First-principles data

crystal & case & theory & remark & result \\
\hline
Ba4Sn3O10 member of the Ruddlesden-Popper homologous series & stress-free, space group I4/mmm, the ideal Ruddlesden-Popper cell's axes a ≤ b, single domain at 0 K and fixed strain & DFT (PBEsol) & not checked against measurements & effective k value along b over ±1 MV/cm 22.2; field-induced polarization along b at 1 MV/cm 1.88 μC cm⁻²; energy stored per unit volume in a 1 MV/cm field parallel to b 0.94 J/cm³ \\
perovskite-structured LaScO3 & monodomain (110) epilayer at 0 K, -2% equibiaxial strain, Pnma, pseudocubic a ≤ b, fixed-strain boundary conditions & DFT (PBEsol) & not checked against measurements & large-signal εr (E ⊥ film plane, ±1 MV/cm) 28.7; induced out-of-plane polarisation at a field of 1 MV/cm 2.46 μC cm⁻²; capacitive energy density at 1 MV/cm (E ⊥ film plane) 1.23 J/cm³ \\
Ruddlesden-Popper Ba3Ti2O7 & stress-free, space group Fmm2, the ideal Ruddlesden-Popper cell's axes a ≤ b, single domain at 0 K and fixed strain & r2SCAN+rVV10 with PBEsol's Born charges and ε∞ & this method missed its lab check; functionals disagree on how polar it is; seems to include a switch that may be irreversible; the cell is polar, so this may be a frozen ferroelectric's response & effective k value along b over ±1 MV/cm 215; induced polarisation along the b axis at 1 MV/cm, in the stiffer sense 4.03 μC cm⁻²; ESD at 1 MV/cm along b (stiffer bias polarity) 1.88 J/cm³; field-induced polarization at 1 MV/cm along b in the softer sense 33.95 μC cm⁻²; energy-storage density W at E = 1 MV/cm (E ∥ b, softer polarity) 2.64 J/cm³ \\
anatase-type TiO2 with Ti-site co-doping by 2 Zn and 4 Ta per 12 formula units & space group P-1, lowest-energy configuration sampled, fully relaxed at zero pressure, a ≤ b in the parent anatase frame, single domain, strain held fixed, 0 K & DFT (PBEsol) & the same calculation in r2SCAN+rVV10 missed its lab check & effective k value along b over ±1 MV/cm 44.4; field-induced polarization along b at 1 MV/cm 3.84 μC cm⁻²; energy stored per unit volume in a 1 MV/cm field parallel to b 1.91 J/cm³ \\